First-principles data

Mg3Pd2Cu [P4/mmm] by GGA-PBEsol -> resistivity at 300 K 5.8 μΩ cm
HfZr$_2$C$_3$ [Immm] by GGA-PBEsol -> resistivity at 300 K 15.7 μΩ cm
Nb$_2$TaSi$_3$C$_6$ [P3m1] by GGA-PBEsol -> resistivity at 300 K 101.1 μΩ cm
Ti$_2$HfC$_2$N [P3m1] by GGA-PBEsol -> resistivity at 300 K 12.3 μΩ cm
AlHf$_2$O [P6$_3$/mmc], in the unit cell of Ti$_2$AlO by GGA-PBEsol -> resistivity at 300 K 40.1 μΩ cm
Zr$_3$NbC$_4$ [Pmmm] by GGA-PBEsol -> resistivity at 300 K 20.2 μΩ cm
TiHfAsP [P$\bar{6}$m2] by GGA-PBEsol -> resistivity at 300 K 33.5 μΩ cm
PtMgCaGe$_2$ [I$\bar{4}$m2] by r²SCAN -> resistivity at 300 K 14.8 μΩ cm
Al$_2$CuAg [R3m] by GGA-PBEsol -> resistivity at 300 K 10.1 μΩ cm
Pt$_2$RhSc [P4/mmm] by GGA-PBEsol -> resistivity at 300 K 11.7 μΩ cm
RhAg$_2$Ru$_3$Mo$_2$ [Amm2] by GGA-PBEsol -> resistivity at 300 K 25.4 μΩ cm
ZnPdYGe$_2$ [I$\bar{4}$m2], in the unit cell of YPdZnSi$_2$ by GGA-PBEsol -> resistivity at 300 K 14.6 μΩ cm
W$_3$Ta$_2$V [P4/mmm], in the unit cell of TiTa$_2$W$_3$ by r²SCAN -> resistivity at 300 K 10.3 μΩ cm
AlGaNAs [P3m1], 6 GPa by GGA-PBEsol -> resistivity at 300 K 37.2 μΩ cm
Ti3B2 [P4/mbm], on the lattice of V3B2 by r²SCAN -> resistivity at 300 K 35.0 μΩ cm
Ca3Al4Sn2 [P-62m] by r²SCAN -> resistivity at 300 K 28.2 μΩ cm